{"formula": "Re2N", "sg": "P6_3/mmc", "xc": "DFT (LDA)", "shear modulus μ [GPa]": 212, "E-modulus [GPa]": 550}
{"formula": "TbDy", "sg": "P-6m2", "xc": "DFT-r2SCAN", "shear modulus μ [GPa]": 27, "E-modulus [GPa]": 67}
{"formula": "Co8(PO4)4BrF3", "sg": "P1", "xc": "r²SCAN+U", "shear modulus μ [GPa]": 49, "E-modulus [GPa]": 131}
{"formula": "Mo2Ga2C", "sg": "P63/mmc", "xc": "DFT-r2SCAN", "shear modulus μ [GPa]": 94, "E-modulus [GPa]": 237}
{"formula": "YAgSe2", "sg": "P2_12_12_1", "xc": "r²SCAN+rVV10", "shear modulus μ [GPa]": 25, "E-modulus [GPa]": 66}
{"formula": "Sc2GeO2", "sg": "I4/mmm", "xc": "r²SCAN+rVV10", "shear modulus μ [GPa]": 29, "E-modulus [GPa]": 79}
{"formula": "Zr3Te2", "sg": "I4/mmm", "xc": "r²SCAN+rVV10", "shear modulus μ [GPa]": 38, "E-modulus [GPa]": 92}
{"formula": "YRu3B2", "sg": "P6/mmm", "xc": "DFT-r2SCAN", "shear modulus μ [GPa]": 111, "E-modulus [GPa]": 289}
{"formula": "Y3CoO6", "sg": "Cmc2_1", "xc": "r²SCAN+rVV10", "shear modulus μ [GPa]": 61, "E-modulus [GPa]": 160}
{"formula": "Nb6Cu7", "sg": "R-3m", "xc": "DFT-r2SCAN", "shear modulus μ [GPa]": 78, "E-modulus [GPa]": 205}
{"formula": "Sm2Mg2Zn15", "sg": "R-3m", "xc": "DFT-r2SCAN", "shear modulus μ [GPa]": 58, "E-modulus [GPa]": 141}
{"formula": "Ga2Al4O9", "sg": "C2/m", "xc": "DFT-r2SCAN", "shear modulus μ [GPa]": 101, "E-modulus [GPa]": 259}
{"formula": "La2Pt3Si", "sg": "Pmm2", "xc": "DFT-r2SCAN", "shear modulus μ [GPa]": 25, "E-modulus [GPa]": 70}
{"formula": "ditantalum silicide", "sg": "Pnma", "xc": "DFT-r2SCAN", "shear modulus μ [GPa]": 123, "E-modulus [GPa]": 312}
{"formula": "samarium sesquitelluride", "sg": "Immm", "xc": "r²SCAN+rVV10", "shear modulus μ [GPa]": 21, "E-modulus [GPa]": 51}
{"formula": "Cu2AlSe3", "sg": "Imm2", "xc": "r²SCAN+rVV10", "shear modulus μ [GPa]": 24, "E-modulus [GPa]": 64}
{"formula": "V15RuP64", "sg": "C2", "xc": "DFT-r2SCAN", "shear modulus μ [GPa]": 64, "E-modulus [GPa]": 153}
{"formula": "SrPt4P6", "sg": "C2/c", "xc": "r²SCAN+rVV10", "shear modulus μ [GPa]": 79, "E-modulus [GPa]": 204}
{"formula": "Ti2GaO", "sg": "P6_3/mmc", "xc": "DFT-PBEsol", "shear modulus μ [GPa]": 84, "E-modulus [GPa]": 217}
{"formula": "Nb2Si", "sg": "I4/mcm", "xc": "DFT-r2SCAN", "shear modulus μ [GPa]": 107, "E-modulus [GPa]": 274}
{"formula": "Ba2LaTaO6", "sg": "C2/m", "xc": "DFT-r2SCAN", "shear modulus μ [GPa]": 45, "E-modulus [GPa]": 122}
{"formula": "Al2SnTe", "sg": "I-42d", "xc": "DFT-r2SCAN", "shear modulus μ [GPa]": 26, "E-modulus [GPa]": 66}
{"formula": "Ni3S8", "sg": "R-3", "xc": "r²SCAN+rVV10", "shear modulus μ [GPa]": 57, "E-modulus [GPa]": 138}
{"formula": "Na2Fe(SO4)F3", "sg": "P2_1/m", "xc": "r²SCAN+U", "shear modulus μ [GPa]": 24, "E-modulus [GPa]": 59}